Simulation summary

Calculations on a freestanding (101)-oriented Hf₀.₅Zr₀.₅O₂ thin film 8 cation layers thick, cut from the ferroelectric orthorhombic Pca2_1 phase (polar c axis, alternating Hf and Zr planes, relaxed in-plane lattice parameters, as-cut areas used, clean surfaces labeled by the as-cut polarization) with r²SCAN+rVV10 (remark: not checked against measurements; the film left that phase as it relaxed, and what it became depends on the search) yield a mean cation–O bond length for 2-coordinate O on the positively polarized surface of 2.01 Å, a mean QTAIM charge of O with 2 nearest-neighbour cations at the polarisation's positive face of -1.26 e, a mean cation–O bond length for 3-coordinate O on the positively polarized surface of 2.11 Å and a mean QTAIM charge of O with 3 nearest-neighbour cations at the polarisation's positive face of -1.31 e.